Simulation summary

ilmenite ZnSnO₃, Co(Sn) center, 1 in every 8 substituted / r2SCAN meta-GGA / total magnetic moment per cell 5 Bohr magnetons / highest spin magnetic moment among all atomic sites 3.156 Bohr magnetons
double perovskite NaLa₂RuO₆, Re(Ru) center, 1 in every 4 substituted / MS0 (remark: not the ground state) / total magnetic moment per cell 7.001 Bohr magnetons / highest spin magnetic moment among all atomic sites 1.997 Bohr magnetons
tetragonal Zr₂CoNi₉ [P4/mmm, #123], V(Zr)⁰ center, 48-site supercell / GGA-PBEsol (remark: doubtful) / total magnetic moment per cell 17.43 Bohr magnetons
triclinic H₂MnPO₅ [P1̄, #2] / GGA-PBEsol / total magnetic moment per cell 16 Bohr magnetons / highest spin magnetic moment among all atomic sites 3.319 Bohr magnetons
monoclinic Ag₂ZnSiO₄ [Pc, #7], Au(Zn) center, 1 in every 4 substituted / r2SCAN meta-GGA / total magnetic moment per cell 1 Bohr magnetons / highest spin magnetic moment among all atomic sites 0.247 Bohr magnetons
In5AlP4Sb2 [Pmm2], neutral In-on-P antisite (site 1 of 3), 24-atom cell / r2SCAN meta-GGA (remark: doubtful) / total magnetic moment per cell 0.224 Bohr magnetons / highest spin magnetic moment among all atomic sites 0.029 Bohr magnetons
H2CuSeO5 [P-1], neutral F interstitial, 36-atom cell / TASK / total magnetic moment per cell 3 Bohr magnetons / highest spin magnetic moment among all atomic sites 0.768 Bohr magnetons
trigonal TiSn₃S₈ [P3̄m1, #164], Br(S) center (site 3 of 4), 1 in every 24 substituted / r2SCAN+D3(BJ) (remark: doubtful: the moment doesn't fit the electron count, so bands are partly filled on this k-mesh) / total magnetic moment per cell 0.625 Bohr magnetons / highest spin magnetic moment among all atomic sites 0.088 Bohr magnetons
orthorhombic MgPt₃O₆ [Cmmm, #65], Li(Mg) center, 1 in every 4 substituted / AM05 (remark: doubtful) / total magnetic moment per cell 0.004 Bohr magnetons / highest spin magnetic moment among all atomic sites 0.001 Bohr magnetons
trigonal Ge₅C [P3̄m1, #164], Cᵢ⁰ center, 36-site supercell / HSE06 hybrid DFT (remark: doubtful) / total magnetic moment per cell 0.000 Bohr magnetons
B20 CoSi, Ag(Si) center, 1 in every 16 substituted / AM05 (remark: doubtful) / total magnetic moment per cell 0.005 Bohr magnetons / highest spin magnetic moment among all atomic sites 0.002 Bohr magnetons
rhombohedral RbBrCl₂ [R3̄m, #166], V(Cl)⁰ center, 48-site supercell / r2SCAN meta-GGA / total magnetic moment per cell 1 Bohr magnetons / highest spin magnetic moment among all atomic sites 0.480 Bohr magnetons
Si2CN4 [Aea2], Ir substituting for Si, 12.5% Ir / rev-vdW-DF2 / total magnetic moment per cell 1 Bohr magnetons / highest spin magnetic moment among all atomic sites 0.468 Bohr magnetons
monoclinic Rb₂CN₂ [C2/m, #12], V(Rb)⁰ center, 35-site supercell / r2SCAN meta-GGA / total magnetic moment per cell 1 Bohr magnetons / highest spin magnetic moment among all atomic sites 0.049 Bohr magnetons
wurtzite ZnS [P63mc], B substituting for Zn, 1 in 18 / r2SCAN+rVV10 (remark: doubtful) / total magnetic moment per cell 0.250 Bohr magnetons / highest spin magnetic moment among all atomic sites 0.035 Bohr magnetons
orthorhombic In₇N₂PAs₄ [Imm2, #44], Pᵢ⁰ center, 28-site supercell / GAM / total magnetic moment per cell 0.907 Bohr magnetons / highest spin magnetic moment among all atomic sites 0.243 Bohr magnetons
Rb2Mn3S4 [Ibam], neutral Mn vacancy (site 2 of 2), 36-atom cell / r2SCAN meta-GGA (remark: not the ground state) / total magnetic moment per cell 53 Bohr magnetons / highest spin magnetic moment among all atomic sites 4.330 Bohr magnetons
tetragonal K₂NiBr₅ [I4mm, #107], Kᵢ⁰ center, 32-site supercell / GGA-PBEsol (remark: doubtful: the moment doesn't fit the electron count, so bands are partly filled on this k-mesh) / total magnetic moment per cell 3.198 Bohr magnetons / highest spin magnetic moment among all atomic sites 0.590 Bohr magnetons
chalcostibite CuSbS₂, vanadium at the Cu position, 1 in every 8 substituted / N12 / total magnetic moment per cell 1.938 Bohr magnetons / highest spin magnetic moment among all atomic sites 1.696 Bohr magnetons
tetragonal Sr₂Rh₄NiSb₃ [P4̄m2, #115], V(Sr)⁰ center, 30-site supercell / r2SCAN meta-GGA (remark: doubtful) / total magnetic moment per cell 2.724 Bohr magnetons
β1-K₂UF₆, Hᵢ⁰ center, 27-site supercell / OFR2 / total magnetic moment per cell 7 Bohr magnetons / highest spin magnetic moment among all atomic sites 2.248 Bohr magnetons
monoclinic RbGaP [C2/m, #12], V(Ga)⁰ center, 36-site supercell / HSE06 hybrid DFT (remark: doubtful) / total magnetic moment per cell 0.500 Bohr magnetons / highest spin magnetic moment among all atomic sites 0.125 Bohr magnetons
Cs2HgI4 [P21], neutral Cs interstitial, 28-atom cell / v2-sregTM (remark: doubtful) / total magnetic moment per cell 1.014 Bohr magnetons
wurtzite-stannite Cu₂ZnSiS₄, Ta(Zn) center, 1 in every 4 substituted / r2SCAN+rVV10 / total magnetic moment per cell 1 Bohr magnetons / highest spin magnetic moment among all atomic sites 0.536 Bohr magnetons